At the optB88-vdW//rev-vdW-DF2 level, Ni(dmap)2 adsorbed on Si-terminated NiSi2(111) (dmap: 1-dimethylamino-2-propoxide) (remark: the same calculation in rev-vdW-DF2 missed its lab check on binding energies) shows an adsorption Gibbs free energy ΔG_ads(T, p) at T = 200 °C and p = 10 Pa, harmonic approximation of -0.21 eV, an adsorption Gibbs free energy ΔG_ads(T, p) at T = 300 °C and p = 10 Pa, harmonic approximation of 0.08 eV and an adsorption Gibbs free energy ΔG_ads(T, p) at T = 400 °C and p = 10 Pa, harmonic approximation of 0.37 eV.
At the LAK on r2SCAN geometries level, a Zn atom (bonded to 4 O; 2.55 Å from the defect) at an O vacancy holding one H (charge -1; as H on metal; the missing O was bonded to 1 In, 1 Ga and 2 Zn; nearest metals In at 1.4 Å, In at 2.1 Å, In at 2.1 Å, Zn at 3.0 Å and Ga at 3.4 Å) in amorphous In-Ga-Zn-O (In:Ga:Zn = 4:2:3) (remark: such values missed their lab check; a learned potential made the glass; metals trap two of the electrons, and in HSE06 such forms are almost never as stable as charge +1) shows a QCC C_Q for Zn-67 of 46.8 MHz.
At the ωB97M-V//ωB97X-D3(BJ) level, gaseous BI2 (name: boron diiodide) shows an adiabatic ionization potential of 6.74 eV.
At the r2SCAN-D4/SMD//B3LYP-D4 level, the aqueous reaction of HF2⁻ and NH4⁺ with Si(OH)3-N(SiH3)2 (a model cluster for Si3N4) that breaks the Si–N bond (associative route in 1 M pre-associated etchant with 3 extra explicit solvent waters) (remark: this method missed its lab check) shows a free energy of the product complex with respect to the isolated reactants at 25 °C of -30.1 kJ/mol.